Computed values

Within r²SCAN, Na5TeO6 (C2/m) is found to have a magnetisation μ_0M of 0.079 T and a P(E_F) of -99 %.
Within r²SCAN, Bi2NSc4 (I4/mmm) is found to have a magnetisation μ_0M of 0.14 T and a P(E_F) of -18 %.
KNpVCl6 (P-31c) was studied in r2SCAN+U, where its magnetisation μ_0M equals 0.30 T.
Eu2OSc2Sn2 (I4/mmm) was studied in r²SCAN, where its magnetisation μ_0M equals 0.96 T and its P(E_F) equals 28 %.
CaCo2Ga (Pmma) was studied in r²SCAN, where its magnetisation μ_0M equals 0.56 T and its P(E_F) equals -14 %.
FePdPtRh (I-4m2) was studied in r²SCAN, where its magnetisation μ_0M equals 1.06 T and its P(E_F) equals -29 %.
Cr4USe8 (R-3m) was studied in r²SCAN, where its magnetisation μ_0M equals 0.54 T and its P(E_F) equals 100 %.
Within r2SCAN+U, Br6KNpV (P-31c) is found to have a magnetisation μ_0M of 0.25 T.
C6H18Cl2CoN18O4 (P1) was studied in r2SCAN+rVV10, where its magnetisation μ_0M equals 0.026 T.
Fe2PdRh (P4/mmm) was studied in r²SCAN, where its magnetisation μ_0M equals 1.68 T and its P(E_F) equals -59 %.
Ni5Pd2Pt2 (C2/m) was studied in r²SCAN, where its magnetisation μ_0M equals 0.57 T and its P(E_F) equals -76 %.
Within r2SCAN+U+rVV10, VCl3·6H2O (P2_1/c) is found to have a magnetisation μ_0M of 0.10 T.